DD-PBE0 on HSE06 geometries run on 4H-carborundum, pair made of a vanadium-on-Si substitution and a C vacancy, 4H polytype, charge -2, spin 1/2, on the hexagonal site of C and the quasi-cubic site of Si, about Cs symmetry, nucleus: V with 3 C at 2.12 to 2.26 Å and 3 Si at 2.49 to 2.59 Å, part of the defect and with the most spin (remark: not checked against measurements) finished: ⁵¹V quadrupolar coupling constant = 6.46 MHz
DD-PBE0 on HSE06 geometries run on diamond (carbon), substitutional vanadium, charge -1, spin 1, about Td symmetry, nucleus: V with 12 C at 1.82 to 2.57 Å, part of the defect and with the most spin (remark: not checked against measurements) finished: ⁵¹V quadrupolar coupling constant = 0.00 MHz
r2SCAN on HSE06 geometries run on zinc-blende GaAs in F-43m, vanadium (V, which isn't a vacancy) on Ga's site, charge -1, spin 3/2, about C3v symmetry, nucleus: V with 4 As at 2.50 to 2.51 Å, part of the defect and with the most spin (remark: not checked against measurements) finished: ⁵¹V quadrupolar coupling constant = 5.55 MHz
PBEsol on HSE06 geometries run on hexagonal lanthanum(III) oxide in P-3m1, no. 164, vanadium-on-La substitution, charge 0, spin 1, about C3v symmetry, nucleus: V with 4 O at 1.91 to 1.97 Å, part of the defect and with the most spin (remark: not checked against measurements) finished: ⁵¹V quadrupolar coupling constant = 0.50 MHz
PBEsol on HSE06 geometries run on rutile germanium oxide in P42/mnm, no. 136, vanadium-on-Ge substitution, charge -1, spin 1, about D2h symmetry, nucleus: V with 6 O at 1.97 Å, part of the defect and with the most spin (remark: not checked against measurements) finished: ⁵¹V quadrupolar coupling constant = 9.42 MHz